Computed values

## trigonal Mg3Nb6O11 (P-3m1), substitutional Ti on the Nb site, 1 out of 12
PBEsol results
ΔE_sub: -0.7 eV

## orthorhombic Sc5AsSe4 (Immm), neutral Sc vacancy (site 2 of 3), 30-atom cell, μ_i = μ_i(pure element)
MACE-MPA-0 (machine-learned potential) results
formation enthalpy: 0.5 eV

## MnFe4Ni15 (P4/mmm), Mo substituting for Fe (site 1 of 2), 25% Mo
r2SCAN results
a-axis length: 3.539 Å
lattice parameter c: 17.71 Å
average bond length at the dopant site (12 nearest neighbors): 2.521 Å
atomic volume change ΔΩ/Ω_0: 1.651 %

## orthorhombic Cu2GeS2Te (Imm2), substitutional P on the S site, 1 out of 10
PBEsol results
ΔE_sub: 0.9 eV

## HfMn4As2 (P42/mnm)
rev-vdW-DF2 results
remark: doubtful
magnetization M: 0.1 μB/atom

## monoclinic Ti4Ta4W3(1 1 0) surface (C2/m), 8.9 Å thin film
GAM results
remark: doubtful: it includes the strain energy of another functional's geometry
surface energy: 3.2 J m-2

## rhombohedral AuCuF6 (R-3)
PET-MAD-S 1.6+D3(BJ) (machine-learned potential) results
elastic constant C44: 30.09 GPa
VRH Poisson's ratio: 0.198
polycrystalline longitudinal sound velocity: 2.969 km/s
transverse acoustic velocity v_T in polycrystalline form: 1.822 km/s
θ_D from elastic constants: 253.9 K

## monoclinic Hf2Ti2Se7Te (Pm), 2D sheet, 2-layer stack
r2SCAN results
remark: doubtful
work function φ: 5.3 eV

## Fe5Pt2Pd2Ni (P4mm), (110) surface, 5.6 Å film
r2SCAN results
remark: doubtful
spin polarization ratio near the Fermi energy: -57.02 %

## monoclinic Ba3Ga2Si2 (C2/m), substitutional In on the Si site, 1 out of 10
HSE06 results
remark: doubtful: it includes the strain energy of another functional's geometry
ΔE_sub: 0.2 eV

## Mg2CdZn2Te5 (I-4m2), (100) surface, 6.7 Å film
AM05 results
remark: doubtful: it includes the strain energy of another functional's geometry
surface energy: 0.3 J m-2

## Y4ScCu5 (P4/mmm), (101) surface, 13.3 Å film
LDA results
remark: doubtful: it includes the strain energy of another functional's geometry
surface energy: 1.6 J m-2